{"formula": "MnSe", "sg": "Pmm2", "case": "point defect Cr_Mn (7-fold site), 1 in 12", "xc": "r2SCAN+rVV10", "remark": "doubtful: it includes the strain energy of another functional's geometry", "substitutional energy [eV]": 0.57}
{"formula": "inverse Heusler Mn2CoGa", "sg": "F-43m", "case": "Ag substituting for Mn (next to 4 Co and 4 Mn), 1 in 16", "xc": "r²SCAN", "remark": "doubtful", "substitutional energy [eV]": 1.08}
{"formula": "AlPtNb6", "sg": "Pm-3", "case": "point defect Ge_Al, 1 in 4", "xc": "GGA-PBEsol", "substitutional energy [eV]": -0.32}
{"formula": "CuSiO3", "sg": "Pmma", "case": "point defect Se_O (2-fold site), 1 in 18", "xc": "HSE06+D3(BJ)", "remark": "not the ground state; doubtful: it includes the strain energy of another functional's geometry", "substitutional energy [eV]": 4.10}
{"formula": "ordered Sc0.5Al0.5N", "sg": "Pm", "case": "point defect Si_Al (site 3 of 4), 1 in 8", "xc": "LDA", "remark": "doubtful: it includes the strain energy of another functional's geometry", "substitutional energy [eV]": 1.38}
{"formula": "stannite SnZnCu2Se4", "case": "point defect Sb_Se, 1 in 16", "xc": "r²SCAN", "remark": "doubtful", "substitutional energy [eV]": 1.41}
{"formula": "Sn2CuPt9", "sg": "P4/mmm", "case": "point defect Au_Pt (site 4 of 4), 1 in 18", "xc": "LDA", "remark": "doubtful: it includes the strain energy of another functional's geometry", "substitutional energy [eV]": 0.26}
{"formula": "Hf4TiS10", "sg": "P-3m1", "case": "Nb substituting for Ti, 1 in 4", "xc": "HSE06+D3(BJ)", "remark": "doubtful: it includes the strain energy of another functional's geometry", "substitutional energy [eV]": 1.31}
{"formula": "Sc6P2As3Sb", "sg": "P-1", "case": "point defect Ge_As (site 1 of 2), 1 in 9", "xc": "r²SCAN", "substitutional energy [eV]": 1.87}
{"formula": "Al5CuNi3Co", "sg": "P4mm", "case": "point defect Au_Ni (site 1 of 3), 1 in 12", "xc": "SevenNet-l3i5 (machine-learned potential)", "substitutional energy [eV]": 1.12}
{"formula": "Al3NP2", "sg": "Imm2", "case": "O substituting for N, 1 in 9", "xc": "LDA", "remark": "doubtful: it includes the strain energy of another functional's geometry", "substitutional energy [eV]": -1.69}
{"formula": "Al5Co2", "sg": "P63/mmc", "case": "point defect Hg_Al (next to 6 Al and 6 Co), 1 in 20", "xc": "PET-OMat-S (machine-learned potential)", "substitutional energy [eV]": 2.24}
{"formula": "IrO2", "sg": "P42/mnm", "case": "point defect Cd_Ir, 1 in 8", "xc": "SevenNet-0 (machine-learned potential)", "substitutional energy [eV]": 0.14}
{"formula": "InBi", "sg": "P-6m2", "case": "Hg substituting for In, 1 in 18", "xc": "SCAN+rVV10", "remark": "doubtful: it includes the strain energy of another functional's geometry", "substitutional energy [eV]": -0.36}
{"formula": "chalcopyrite CuBS2", "case": "point defect Pt_B, 1 in 8", "xc": "MACE-MPA-0 (machine-learned potential)", "substitutional energy [eV]": 1.17}
{"formula": "Al6Pt4Ca", "sg": "P-6m2", "case": "point defect In_Al (5-fold site), 1 in 18", "xc": "r²SCAN", "substitutional energy [eV]": 1.08}